DFT results

| compound | system | theory | remark | ground-state q_Bader(Ga) [e] | final-state partial charge on Ga from Bader analysis, including the charge of the core hole [e] |
|---|---|---|---|---|---|
| (0001) surface of GaN with three fluorine atoms for every four outermost gallium atoms | surface Ga atom (bonded to 3 N and F; 1.8 Å below the surface's top heavy atom; one of 6 alike) | r2SCAN on r2SCAN+rVV10 geometries | the slab has an unscreened polarization field | 1.75 | 2.07 |